V$_2$Sr$_3$O$_3$S$_4$ (space group No. 173), at T = 300 K
functional: r²SCAN
ω at 50% κ$_{ph}$ accumulation (100 nm grains): 44 cm-1
ω at 90% κ$_{ph}$ accumulation (100 nm grains): 215 cm-1

Nb$_2$Mg$_3$O$_8$ (space group No. 64), electrons
functional: HSE06 + SOC
300 K Seebeck coefficient when doped to 1e+18 carriers per cubic centimeter: -660 μV K⁻¹
300 K Seebeck coefficient when doped to 1e+19 carriers per cubic centimeter: -462 μV K⁻¹
300 K Seebeck coefficient when doped to 1e+20 carriers per cubic centimeter: -266 μV K⁻¹
300 K Seebeck coefficient when doped to 1e+21 carriers per cubic centimeter: -95 μV K⁻¹

ZrCuSiAs-type ZnLaAsO (space group No. 129), holes
functional: r2SCAN + SOC
remark: The undoped crystal's own electrons and holes change the coefficient by 10 μV/K or more up to 10¹⁸ per cm³ at 900 K, and the second set's often at heavier doping and lower temperature too. Those values hang on the gap, and on giving electrons and holes the same relaxation time. r2SCAN usually makes a gap too narrow. HSE06 gives these bands a gap of 1.21 eV
(S²σ/τ)_max at room temperature: 9.1 ×10¹⁰ W/(m K² s)
(S²σ/τ)_max at T = 600 K: 27 ×10¹⁰ W/(m K² s)
(S²σ/τ)_max at T = 900 K: 46 ×10¹⁰ W/(m K² s)

Cd$_2$GeSiP$_4$ (space group No. 82), electrons
functional: HSE06 + SOC
300 K Seebeck coefficient when doped to 1e+18 carriers per cubic centimeter: -480 μV K⁻¹
300 K Seebeck coefficient when doped to 1e+19 carriers per cubic centimeter: -288 μV K⁻¹
300 K Seebeck coefficient when doped to 1e+20 carriers per cubic centimeter: -136 μV K⁻¹
300 K Seebeck coefficient when doped to 1e+21 carriers per cubic centimeter: -42 μV K⁻¹

Bi$_2$GaZr$_6$ (space group No. 189)
functional: r²SCAN
superconducting Tc (mu* = 0.10): 0.00 K
superconducting Tc (mu* = 0.16): 0.00 K

BaSi2O5 (space group Pnma), Si 2p3/2 core level
functional: HSE06
core-electron binding energy (CEBE) measured from the VB top: 98.84 eV

LaCN$_2$Cl (space group No. 11)
functional: r²SCAN
specific heat at constant volume at 298 K: 0.431 kJ/(kg K)

Ti4O5 (space group I4/m)
functional: r2SCAN+U
rms vibrational amplitude of titanium in the c direction at 298 K: 0.062 angstrom
u$_{rms}$,⊥c(Ti, 298 K): 0.061 angstrom
rms vibrational amplitude of oxygen in the c direction at 298 K: 0.070 angstrom
u$_{rms}$,⊥c(O, 298 K): 0.068 angstrom